Computed values

| Compound | Space group | System | Theory | Remark | Result |
|---|---|---|---|---|---|
| Ga₃SiCN₃ | Pm, no. 6 | - | HSE06+D3 | - | cell volume per atom 11 A^3/atom |
| Ta₆Mo (1 0 0) | C2/m, no. 12 | - | r²SCAN | - | γ_surf 2.8 J m⁻² |
| AgScO₂ | P6₃/mmc, no. 194 | - | r²SCAN | - | cell volume per atom 14 A^3/atom |
| CrSb₂S₄Br | C2/m, no. 12 | temperature: 300 | Boltzmann equation in PET-OMat, on a structure that the potential relaxed and DFT didn't | without scattering by spins | κ_L along b at 300 K (BTE, MLIP) 2.95 W m⁻¹ K⁻¹; lattice thermal conductivity along [001] at 300 K obtained by solving the BTE with MLIP force constants 0.49 W m⁻¹ K⁻¹ |
| NdGaSb₂ | I4̄2d, no. 122 | - | r²SCAN | - | shear elastic modulus 37 GPa; elastic modulus (E) 92 GPa |
| BaZn2O3 | Immm | - | DD-r2SCANH with spin-orbit coupling | - | energy by which the lowest direct gap exceeds the band gap with the DD-r2SCANH functional 0.58 eV |
| NaCu₄As₂ | R3̄m, no. 166 | - | r2SCAN+rVV10 | - | cell volume per atom 16 A^3/atom |
| Na₂HgSnSe₄ | I4̄, no. 82 | - | r2SCAN+rVV10 | - | incompressibility 23 GPa |
| Sc₅ZrN₆ (1 3 1) | C2/m, no. 12 | - | r²SCAN | - | vacuum work function 2.4 eV |
| MgPd6Cu2 | P42/mnm | - | r²SCAN | - | formation enthalpy -0.2 eV/atom |
| Cd2Si2SbAs3 | C2 | temperature: 300 | GGA-PBEsol | - | c-axis lattice thermal conductivity at 300 K (BTE, PBEsol) 5.35 W m⁻¹ K⁻¹ |
| La₃As₂Cl | Immm, no. 71 | - | r²SCAN | - | formation enthalpy -1.9 eV/atom |
| Bi₂Ga₄O₉ | P2₁2₁2, no. 18 | - | r²SCAN | - | formation enthalpy -1.8 eV/atom |
| ilmenite-type MgSnO₃ | R3̄, no. 148 | - | r2SCANh | - | ion-clamped dielectric constant 3.43; lowest zone-center optical phonon frequency 163 cm^-1; highest phonon frequency at Γ with the non-analytical term correction 709 cm^-1 |
| Ni2P | P-62m | (10-10) surface, no spin | r²SCAN | - | vacuum work function 5.0 eV |
| Y₂CdS₄ thiospinel | - | - | r2SCAN with the gap of HSE06, with independent particles | - | film extinction coefficient at 532 nm 0.04; real part of the film's complex refractive index at 532 nm 2.50 |
| Hf₃Se₂ | I4/mmm, no. 139 | - | r2SCAN+rVV10 | - | total magnetic moment per atom 0.0 μB per atom |
| BaSrZrNbO₆ | F4̄3m, no. 216 | - | r²SCAN | - | polarization contrast in reflectance at 633 nm 0 points; red-green coordinate a* minus yellow-blue coordinate b* 5.7 |
| LiY4Al3 | Im-3m | - | r²SCAN | - | incompressibility 60 GPa |
| Fe₅B₂ (4 0 1̄) | C2/c, no. 15 | - | r2SCAN+rVV10 | - | γ_surf 3.1 J m⁻² |
| Zr2Se | P63/mmc | - | r²SCAN | - | mass density 6.60 g/cm³; formation energy with respect to competing phases 41 meV atom⁻¹; cohesion energy 5.65 eV/atom; total DOS at the Fermi energy 0.47 per eV per atom |
| CaAg₂Zn₃ | P6/mmm, no. 191 | - | r²SCAN | - | formation enthalpy -0.2 eV/atom |
| cubic Na₃SbSe₄ | I4̄3m, no. 217 | - | r2SCAN+rVV10 | - | mass density 4.11 g/cm³; formation energy with respect to competing phases -3 meV atom⁻¹; cohesion energy 3.00 eV/atom |
| melilite-type Ba₂CuGe₂O₇ | - | - | r2SCAN+U | - | formation enthalpy -2.3 eV/atom |